At the DFT (PBEsol) level, CsInF3 (R-3) shows a volume per atom of 20 Å³ per atom.